DFT results

r2SCAN predicts that a Sb_Sn center (site 6 of 6) in ordered Sn0.6Ge0.4 (#8) (1 in every 18 substituted) has a substitution energy of 0.00 eV.